Calculated properties

Calculations on L21 TiPd₂In with DFT (PBEsol) yield an average volume per atom of 16.1 Å³/atom.
Calculations on Ba₂MnZn₂P₂O₂ (I4/mmm) with r2SCAN meta-GGA (remark: without LO-TO splitting) yield a highest-frequency Γ mode without LO–TO splitting of 422 cm^-1.
Calculations on NbNi₃ (Pm3̄m) with r2SCAN+SOC yield a mean density of states in a window of roughly ±0.2 eV centred on E_F of 1.474 states/eV per atom, a largest atomic spin magnetic moment of 0.318 Bohr magnetons and a largest magnitude of the atomic orbital moment μ_L of 0.025 Bohr magnetons.
With SG4, we obtain for FrK₂F₃ (P3̄m1) (remark: doubtful) a reciprocal of the direction-averaged inverse hole effective mass of 5.383 m₀.
Calculations on Cs₂Na₂ZrS₃Se (P1) with SCAN yield a theoretical lowest direct band-gap energy E_dir of 3.536 eV.
With TASK, we obtain for CdHgZn2Se4 (P3m1) a theoretical lowest direct band-gap energy E_dir of 1.353 eV.
Calculations on SnMoS4 (Cm) with DFT-LDA yield a mean density of states in a window of roughly ±0.2 eV centred on E_F of 0.373 states/eV per atom.
Calculations on Mg₃CdO₄ (P6̄m2) with HSE06 hybrid DFT yield a theoretical lowest direct band-gap energy E_dir of 3.155 eV.
With r2SCAN+rVV10, we obtain for Ni₃PdSi₈ (Pm3̄m) (remark: doubtful: it includes the strain energy of another functional's geometry) a formation enthalpy of -0.29 eV atom⁻¹.
With DFT (PBEsol), we obtain for MgBePb₂P₄ (I4̄) an elastic constant C33 of 96.19 GPa, an elastic constant C44 of 39.64 GPa, a VRH Poisson's ratio of 0.289, a longitudinal sound velocity v_l (polycrystalline) of 4.435 km/s, an isotropic aggregate V_S of 2.416 km/s and an elastic Debye temperature θ_D of 281.4 K.
Calculations on ZrPd3Au2 (Cmmm) (+2% biaxial strain in the (001) plane) with MACE-MPA-0 (machine-learned potential) yield an average volume per atom of 17.2 Å³/atom.
Calculations on diphosphorus triselenide (P₂Se₃) (P3̄m1) with rVV10 yield a formation enthalpy of 0.09 eV atom⁻¹.